Be2SnPbAs4 in I-4, at 3 GPa | HSE12s | calculated E_g^dir: 0.850 eV